With r2SCAN+U, we obtain for Zn2V3O8 (P63mc) a bulk elastic modulus of 163 GPa.

With GGA-PBEsol, we obtain for Ti5SiSb2 (I4/mcm) a bulk elastic modulus of 135 GPa.